Computed values

Sr2Te2S5 (No. 2) | DFT-HSE06 | electronic dielectric constant 7.22 | optical index n 2.69 | Δn 1.122 | electronic zero-frequency reflectivity R(0) 0.209 | electronic polarisability 39.7 Å³ per formula unit
Gd2W2O9 (P-1) | DFT-HSE06 | electronic dielectric constant 4.32 | optical index n 2.08 | Δn 0.180 | electronic zero-frequency reflectivity R(0) 0.123 | electronic polarisability 20.5 Å³ per formula unit
AgGaGeSe4 (No. 82) | r2SCAN and r2SCAN+rVV10 | electronic dielectric constant 7.71 | vibrational part of the static dielectric constant 2.61 | optical index n 2.78 | Δn 0.009 | electronic zero-frequency reflectivity R(0) 0.221 | electronic polarisability 28.7 Å³ per formula unit
CdBeTe2 (No. 33) | r2SCAN and r2SCAN+rVV10 | electronic dielectric constant 7.27 | vibrational part of the static dielectric constant 2.42 | optical index n 2.70 | Δn 0.065 | electronic zero-frequency reflectivity R(0) 0.211 | electronic polarisability 17.9 Å³ per formula unit
SrGa3Al9O19 (No. 194) | DFT-HSE06 | electronic dielectric constant 3.21 | optical index n 1.79 | Δn 0.012 | electronic zero-frequency reflectivity R(0) 0.081 | electronic polarisability 30.7 Å³ per formula unit
LiPrO2 (P21/c) | DFT-r2SCAN | electronic dielectric constant 4.13 | vibrational part of the static dielectric constant 12.7 | optical index n 2.03 | Δn 0.030 | electronic zero-frequency reflectivity R(0) 0.116 | electronic polarisability 6.20 Å³ per formula unit
SrMoO4 (strontium molybdate(VI)) (No. 14) | DFT-HSE06 | electronic dielectric constant 3.12 | optical index n 1.77 | Δn 0.056 | electronic zero-frequency reflectivity R(0) 0.077 | electronic polarisability 9.23 Å³ per formula unit; vs measured: SrMoO4 (I41/a): refractive index = 1.91 (at 589 nm)
BaVOF4 (No. 43) | r2SCAN+U and HSE06 | electronic dielectric constant 2.55 | vibrational part of the static dielectric constant 10.6 | optical index n 1.60 | Δn 0.023 | electronic zero-frequency reflectivity R(0) 0.053 | electronic polarisability 8.16 Å³ per formula unit
InNbO4 (indium orthoniobate) (No. 12) | DFT-HSE06 | electronic dielectric constant 3.92 | optical index n 1.98 | Δn 0.120 | electronic zero-frequency reflectivity R(0) 0.108 | electronic polarisability 10.1 Å³ per formula unit
CaV3O8 (No. 12) | PBEsol+U | electronic dielectric constant 5.00 | vibrational part of the static dielectric constant 14.0 | optical index n 2.24 | Δn 0.275 | electronic zero-frequency reflectivity R(0) 0.146 | electronic polarisability 21.7 Å³ per formula unit
GeTe2F12 (No. 58) | DFT-HSE06 | electronic dielectric constant 2.12 | optical index n 1.46 | Δn 0.090 | electronic zero-frequency reflectivity R(0) 0.034 | electronic polarisability 15.9 Å³ per formula unit
MoPO4 (No. 63) | r2SCAN+U and HSE06 | electronic dielectric constant 3.51 | vibrational part of the static dielectric constant 3.39 | optical index n 1.87 | Δn 0.100 | electronic zero-frequency reflectivity R(0) 0.092 | electronic polarisability 7.72 Å³ per formula unit
HfOS (hafnium oxysulfide) (No. 198) | DFT-HSE06 | electronic dielectric constant 6.17 | optical index n 2.48 | Δn 0.000 | electronic zero-frequency reflectivity R(0) 0.181 | electronic polarisability 6.92 Å³ per formula unit
Ca3Fe2W2O12 (No. 6) | DFT-HSE06 | electronic dielectric constant 4.91 | optical index n 2.22 | Δn 0.008 | electronic zero-frequency reflectivity R(0) 0.143 | electronic polarisability 30.7 Å³ per formula unit
BaRhSbO6 (No. 149) | DFT-HSE06 | electronic dielectric constant 4.67 | optical index n 2.16 | Δn 0.441 | electronic zero-frequency reflectivity R(0) 0.135 | electronic polarisability 18.2 Å³ per formula unit
SrAg2MnV2O8 (No. 15) | DFT-HSE06 | electronic dielectric constant 4.21 | optical index n 2.05 | Δn 0.047 | electronic zero-frequency reflectivity R(0) 0.119 | electronic polarisability 23.3 Å³ per formula unit
AuRhO2 (No. 194) | DFT-HSE06 | electronic dielectric constant 8.88 | optical index n 2.98 | Δn 0.387 | electronic zero-frequency reflectivity R(0) 0.247 | electronic polarisability 8.78 Å³ per formula unit
Sr2CaV2O8 (No. 166) | DFT-r2SCAN (remark: has imaginary modes) | electronic dielectric constant 3.62 | optical index n 1.90 | Δn 0.012 | electronic zero-frequency reflectivity R(0) 0.097 | electronic polarisability 19.9 Å³ per formula unit | wavenumber of the highest-lying longitudinal polar phonon 1016 cm⁻¹
Ba3SnS4 (No. 25) | r2SCAN and r2SCAN+rVV10 | electronic dielectric constant 6.11 | vibrational part of the static dielectric constant 25.1 | optical index n 2.47 | Δn 0.233 | electronic zero-frequency reflectivity R(0) 0.180 | electronic polarisability 37.0 Å³ per formula unit
CaPtGeO6 (No. 163) | PBEsol+U | electronic dielectric constant 22.8 | vibrational part of the static dielectric constant 6.15 | optical index n 4.77 | Δn 1.839 | electronic zero-frequency reflectivity R(0) 0.427 | electronic polarisability 23.4 Å³ per formula unit
Sr4Al6O12S (No. 217) | DFT-HSE06 | electronic dielectric constant 2.59 | optical index n 1.61 | Δn 0.000 | electronic zero-frequency reflectivity R(0) 0.054 | electronic polarisability 32.9 Å³ per formula unit
CaB5O7F3 (No. 36) | DFT-r2SCAN | electronic dielectric constant 2.36 | vibrational part of the static dielectric constant 3.03 | optical index n 1.54 | Δn 0.093 | electronic zero-frequency reflectivity R(0) 0.045 | electronic polarisability 12.2 Å³ per formula unit
SrV2(P2O7)2 (No. 2) | r2SCAN+U and HSE06 | electronic dielectric constant 2.90 | vibrational part of the static dielectric constant 6.23 | optical index n 1.70 | Δn 0.056 | electronic zero-frequency reflectivity R(0) 0.068 | electronic polarisability 24.0 Å³ per formula unit
SrIn2O4 (strontium indium oxide) (No. 227) | DFT-r2SCAN | electronic dielectric constant 3.79 | vibrational part of the static dielectric constant 5.72 | optical index n 1.95 | Δn 0.000 | electronic zero-frequency reflectivity R(0) 0.103 | electronic polarisability 12.2 Å³ per formula unit
melilite-type Nd2Be2SiO7 | DFT-HSE06 | electronic dielectric constant 3.34 | optical index n 1.83 | Δn 0.037 | electronic zero-frequency reflectivity R(0) 0.086 | electronic polarisability 14.2 Å³ per formula unit
Cs2HgPdCl6 (No. 139) | DFT-HSE06 | electronic dielectric constant 3.86 | optical index n 1.96 | Δn 0.052 | electronic zero-frequency reflectivity R(0) 0.106 | electronic polarisability 33.7 Å³ per formula unit
Ce2SeF4 (No. 166) | DFT-HSE06 | electronic dielectric constant 4.05 | optical index n 2.01 | Δn 0.085 | electronic zero-frequency reflectivity R(0) 0.113 | electronic polarisability 13.8 Å³ per formula unit
YIn(PO4)2 (No. 119) | DFT-HSE06 | electronic dielectric constant 3.10 | optical index n 1.76 | Δn 0.089 | electronic zero-frequency reflectivity R(0) 0.076 | electronic polarisability 13.6 Å³ per formula unit
Ba3TiS5 (No. 140) | DFT-HSE06 | electronic dielectric constant 5.24 | optical index n 2.29 | Δn 0.058 | electronic zero-frequency reflectivity R(0) 0.154 | electronic polarisability 34.4 Å³ per formula unit
SrPt2S4 (No. 11) | DFT-r2SCAN | electronic dielectric constant 8.57 | vibrational part of the static dielectric constant 16.8 | optical index n 2.93 | Δn 0.457 | electronic zero-frequency reflectivity R(0) 0.241 | electronic polarisability 25.8 Å³ per formula unit
double perovskite LiNd2IrO6 | DFT-HSE06 | electronic dielectric constant 5.20 | optical index n 2.28 | Δn 0.135 | electronic zero-frequency reflectivity R(0) 0.152 | electronic polarisability 16.8 Å³ per formula unit
ZnInGaTe2Se2 (C2) | r2SCAN and r2SCAN+rVV10 | electronic dielectric constant 7.80 | vibrational part of the static dielectric constant 3.09 | optical index n 2.79 | Δn 0.055 | electronic zero-frequency reflectivity R(0) 0.223 | electronic polarisability 33.4 Å³ per formula unit